Computed values

GeSiO4 (I41md, #109) (+1% [110] uniaxial strain) was studied in DFT-PBEsol, where its average Poisson strain equals -0.308 %.
Within LDA (VWN), PtRh (R-3m, #166) (-3% (10-10) biaxial strain) is found to have a computed E_g of 0.0 eV.
Within DFT-PBEsol, Y5LuTa2O14 (C2/m) (on the lattice of LaY5Ta2O14) is found to have a computed minimum direct band gap of 3.503 eV.
Within DFT-HSE06, BaSrW2O8 (I-4) (+2.25% biaxial strain in the (001) plane, other dimensions held) is found to have a computed E_g of 5.9 eV.